Simulation summary

Crystal & Symmetry & Method & Remark & Magnetization M [μ_B/atom] \\
\hline
Ca3Al2O6 & R-3m & r2SCAN & - & 0.00 \\
D03 Ta3W & - & PBEsol & - & 0.00 \\
LaYO3 & Ibca & r2SCAN & - & 0.00 \\
Cu2MgSnS4 & I-42m & r²SCAN+rVV10 & - & 0.00 \\
Sc3RhSi3 & Pnma & r2SCAN & the magnetic order is undecided & 0.03 \\
Rb2Ti4O9 & C2/m & r2SCAN & - & 0.00 \\
Ca2Ga2Se2S3 & P1 & HSE06 & - & 0.00 \\
Ba19In9N9 & C2/m & r2SCAN & - & 0.00 \\
DyHO & R-3m & vdW-DF3-opt2 & 4f moments left out & 0.00 \\
β-TeO2 & Pbca & r²SCAN+rVV10 & - & 0.00 \\
Ga24TiGe5O48 & P2/m & r²SCANh & - & 0.00 \\
antifluorite Rb2S & Fm-3m & r²SCAN+rVV10 & - & 0.00 \\
Rb2SnO2S & Cmcm & r²SCAN+rVV10 & - & 0.00 \\
Ba2PBr & R-3m & r2SCAN & - & 0.00 \\
Mg7Hg2 & P-3m1 & r2SCAN & - & 0.00 \\
Pb4Bi2Te7 & R-3m & r²SCAN+rVV10 & - & 0.00 \\
Ir2BeAl & Fm-3m & r2SCAN & - & 0.00 \\
zinc-blende HgS & - & r2SCAN & - & 0.00 \\
IrGe4 & P3121 & r2SCAN & - & 0.00 \\
GaVMoO7 & P-1 & r²SCAN+U & - & 0.00 \\
NaW2O6 & Fm-3m & r2SCAN & - & 0.00 \\
Fe2Co13 & P-1 & r2SCAN & - & 1.95 \\
Sc6Cu2Al & Immm & r²SCAN+rVV10 & the magnetic order is undecided & 0.05 \\
Ti3VO8 & C222 & r²SCAN+U & the magnetic order is undecided & 0.08 \\